Computed values

One HCl molecule in Si₃₆O₇₅H₆ model of amorphous SiO₂ with a 1:6 OH-to-Si ratio (lowest-energy site in one cell, centered 2.49 Å from the nearest atom of the pristine glass, shortest contact H–O 1.69 Å) was studied in r²SCAN on r²SCAN+rVV10 geometries (remark: not checked against measurements; the glass is a bond-switching model), where its dissolution energy (referenced to the free gas, negative if favorable) equals -0.25 eV.